DFT (PBEsol) run on NaCu2AsSe4 [P-42m] finished: formation enthalpy = -0.18 eV per atom
SevenNet-0 (machine-learned potential) run on monoclinic WVTe4 [Cm, no. 8] (remark: doubtful: it includes the strain energy of another functional's geometry) finished: formation enthalpy = -0.29 eV per atom
RPA@r2SCAN run on triclinic TeS [P1, no. 1] (remark: doubtful: it includes the strain energy of another functional's geometry) finished: formation enthalpy = -0.01 eV per atom
r2SCAN meta-GGA run on tetragonal Ta3W2 [I4/mmm, no. 139] finished: formation enthalpy = -0.08 eV per atom
r2SCAN meta-GGA run on rhombohedral SrCrF6 [R-3m, no. 166] (remark: doubtful: it includes the strain energy of another functional's geometry) finished: formation enthalpy = -3.32 eV per atom
r2SCAN meta-GGA run on IrRhNi4Al6 [I4mm] finished: formation enthalpy = -0.79 eV per atom
DFT (PBEsol) run on orthorhombic PbZn2O3 [Immm, no. 71] finished: formation enthalpy = -1.22 eV per atom
TPSS run on LiAc2OsSe6 [Fm-3m] (remark: doubtful: it includes the strain energy of another functional's geometry) finished: formation enthalpy = -1.06 eV per atom
BEEF-vdW run on CsLuTe2 [P63/mmc] finished: formation enthalpy = -1.33 eV per atom
SevenNet-0 (machine-learned potential) run on HfVIr6 [Fm-3m] finished: formation enthalpy = -0.59 eV per atom
PET-MAD-S 1.6+D3(BJ) (machine-learned potential) run on CFN [I4mm] finished: formation enthalpy = -0.15 eV per atom
PET-OMat-S (machine-learned potential) run on trigonal AuNiIn2 [P3m1, no. 156] finished: formation enthalpy = 0.08 eV per atom
DFT (PBEsol) run on Cu8Ru [I4/mmm] finished: formation enthalpy = 0.14 eV per atom
vdW-DF2 run on monoclinic C20H12As4S4 [C2/c, no. 15] finished: formation enthalpy = -0.04 eV per atom
r2SCAN meta-GGA run on hexagonal Mo2GaSi [P63/mmc, no. 194] finished: formation enthalpy = 0.08 eV per atom
DFT-LDA run on rhombohedral Sn2Te3 [R-3m, no. 166] (remark: doubtful: it includes the strain energy of another functional's geometry) finished: formation enthalpy = -0.14 eV per atom